PBEsol run on EuHgPb (space group P6_3mc), (10-10)-oriented surface, 17.2 Å film finished: mean nearest-neighbor separation = 3.068 Å, separation of the film's two opposite outermost atomic planes = 16.14 Å, shortest interatomic distance = 2.937 Å
r2SCAN run on Sr3CaS4 (space group P4/mmm), (110)-oriented surface, 11.8 Å film finished: specific surface energy = 0.45 J m⁻²